First-principles data

Task: estimate the r²SCAN+rVV10 result for an orthorhombic (Pca2_1) Hf0.5Zr0.5O2(001) ferroelectric capacitor with Mo(110) electrodes at zero bias (8 cation planes thick, ordered alloy, bcc Mo strained to fit the film, abrupt single-domain model, polarization counted from cubic fluorite, polarized from bottom to top, with one O vacancy between cation planes 5 and 6 from the bottom, on a site that is fourfold in the bulk, one per 79 Å², neutral cell, planes counted from the interface that the polarization points away from) (remark: not checked against measurements).
Answer: polar cation–anion off-centring along the film normal in cation layer 2 0.27 Å, polar cation–anion off-centring along the film normal in cation layer 3 0.28 Å, polar cation–anion off-centring along the film normal in cation layer 4 0.28 Å, polar cation–anion off-centring along the film normal in cation layer 5 0.28 Å, polar cation–anion off-centring along the film normal in cation layer 6 0.29 Å and polar cation–anion off-centring along the film normal in cation layer 7 0.28 Å